{"compound": "(114)-oriented AgBr2 surface", "space_group": "P4/nmm, tetragonal", "method": "r²SCAN+rVV10", "remark": "perhaps lowered by a distortion", "surface energy [J/m²]": 0.25}
{"compound": "(10-10)-oriented Ir2Ba3O9 surface", "space_group": "P6_3/mmc, hexagonal", "method": "DFT (r2SCAN)", "surface energy [J/m²]": 0.64}
{"compound": "(100)-oriented PtSiP surface", "space_group": "P2_1/c, monoclinic", "method": "DFT (r2SCAN)", "surface energy [J/m²]": 1.12}
{"compound": "(101)-oriented InAg2BTe4 surface", "space_group": "I-4, tetragonal", "method": "DFT (r2SCAN)", "surface energy [J/m²]": 0.25}
{"compound": "(100)-oriented Ga6ZnSiAs8 surface", "space_group": "F-43m, cubic", "method": "DFT (r2SCAN)", "surface energy [J/m²]": 0.93}
{"compound": "(01-15)-oriented V5Ti2C4N3 surface", "space_group": "R-3m, rhombohedral", "method": "DFT (r2SCAN)", "surface energy [J/m²]": 2.43}
{"compound": "Y5N3S2", "space_group": "R-3m", "system": "(10-17) surface", "method": "DFT (r2SCAN)", "surface energy [J/m²]": 1.12}
{"compound": "(30-31)-oriented AlCu3 surface", "space_group": "P6_3/mmc, hexagonal", "method": "DFT (r2SCAN)", "surface energy [J/m²]": 1.61}
{"compound": "(110)-oriented Ta5SiSb2 surface", "space_group": "I4/mcm, tetragonal", "method": "r²SCAN+rVV10", "surface energy [J/m²]": 1.73}
{"compound": "(11-23)-oriented In3BrCl3 surface", "space_group": "R3c, rhombohedral", "method": "r²SCAN+rVV10", "remark": "perhaps lowered by a distortion", "surface energy [J/m²]": 0.17}
{"compound": "(110)-oriented HgAu3 surface", "space_group": "Pm-3m, cubic", "method": "DFT (PBEsol)", "surface energy [J/m²]": 0.84}
{"compound": "(20-1)-oriented Al3AsSe2S surface", "space_group": "Cm, monoclinic", "method": "r²SCAN+rVV10", "surface energy [J/m²]": 0.75}
{"compound": "(114)-oriented α-pentatantalum trisilicide surface", "method": "DFT (r2SCAN)", "surface energy [J/m²]": 2.69}
{"compound": "dysprosium(III) sulfide (Dy2S3)", "space_group": "R-3c, rhombohedral", "system": "(0001) surface", "method": "DFT (r2SCAN)", "surface energy [J/m²]": 0.44}
{"compound": "(001)-oriented In4BeSe7 surface", "space_group": "C2, monoclinic", "method": "DFT (r2SCAN)", "surface energy [J/m²]": 0.47}
{"compound": "(111)-oriented GaCo4Mn2Sc surface", "space_group": "P4/mmm, tetragonal", "method": "DFT (r2SCAN)", "surface energy [J/m²]": 1.96}